Li$_{2}$Pd$_{3}$Cu$_{3}$ in Pmmm, no. 47, (112) slab | RPA, on RPBE's structures | adsorption energy of H in the RPA -0.52 eV
Sm3Ru2Ge4 in C2/m, (001) surface | RPA, on RPBE's structures | adsorption energy of H in the RPA -0.64 eV
Sc$_{6}$O$_{5}$ in C2/m, no. 12, (021) slab, sites: 1 | RPA, on RPBE's structures | adsorption energy of H in the RPA -1.23 eV
LiRh2Zn3 in Cmmm, (010) surface | RPA, on RPBE's structures | adsorption energy of H in the RPA -0.58 eV | adsorption energy of CO in the RPA -1.30 eV | adsorption energy of H less that of CO in the RPA 0.72 eV
ZrFe$_{2}$Si$_{2}$ in I4/mmm, no. 139, (001) slab, sites: 1 | RPA, on RPBE's structures (remark: relaxed again to a c axis 11% shorter than its try's) | adsorption energy of H in the RPA -0.23 eV
MgCN$_{2}$ in R$\bar{3}$m, no. 166, (01$\bar{1}$2) slab, sites: 1 | the study of adsorption in the RPA (on RPBE's orbitals and r²SCAN's structures) | adsorption energy of H in the RPA 1.83 eV
KGaTe$_{2}$ in I$\bar{4}$2d, no. 122, (110) slab, sites: 1 | RPA, on RPBE's structures (remark: relaxed again to a c axis 16% longer than its try's) | adsorption energy of H in the RPA 0.85 eV
Hf4TaN4 in I4/m, (001) surface, sites: 1 | RPA, on RPBE's structures | adsorption energy of H in the RPA -0.40 eV
Co$_{2}$PdTe$_{6}$ in P$\bar{3}$1m, no. 162, (0001) slab | RPA, on RPBE's structures | adsorption energy of H in the RPA 0.64 eV
L12 CrPd$_{3}$, (111) slab | RPA, on RPBE's structures | adsorption energy of H in the RPA -0.55 eV
MgTaPd$_{6}$ in P4/mmm, no. 123, (001) slab | RPA, on RPBE's structures | adsorption energy of H in the RPA -0.26 eV | adsorption energy of CO in the RPA -1.01 eV | adsorption energy of H less that of CO in the RPA 0.74 eV
Ta3GaC2 in P63/mmc, (0001) surface, sites: 1 | RPA, on RPBE's structures | adsorption energy of H in the RPA -1.30 eV
Ir₂ZnB₂ in I4/mmm, no. 139, (001) face, sites: 1 | RPA, on RPBE's structures | adsorption energy of H in the RPA -0.83 eV
Zr$_{4}$C$_{3}$O in Cmmm, no. 65, (201) slab, sites: 1 | RPA, on RPBE's structures | adsorption energy of H in the RPA 0.09 eV
B2 RuSi, (110) slab, sites: 1 | RPA, on RPBE's structures | adsorption energy of H in the RPA -0.12 eV
SrPdSn$_{3}$ in I4mm, no. 107, (112) slab, sites: 1 | RPA, on RPBE's structures | adsorption energy of H in the RPA 0.17 eV | adsorption energy of S in the RPA -1.11 eV | adsorption energy of H less that of S in the RPA 1.28 eV